Simulation summary

With r²SCAN, we obtain for ZnO (space group P63mc) with 2.08% Ce occupancy of the Zn sites (8.8×10²⁰ Ce atoms per cm³) (dopants neutral and periodically arranged, cell fixed at undoped r2SCAN, Wyckoff site symmetry m, no SOC) (remark: not checked against measurements; another form is close in energy, and other methods may prefer it; the relaxation didn't fully converge) a mean energy of the minority-spin Ce f level in the conduction band (above the valence band edge) of 4.13 eV, a bottom of the minority-spin Ce f level in the conduction band (above the valence band edge) of 3.57 eV, a top of the minority-spin Ce f level in the conduction band (above the valence band edge) of 4.92 eV, a filling of the minority-spin Ce f level in the conduction band of 0.0 % and a share on Ce of the minority-spin Ce f level in the conduction band of 80 %.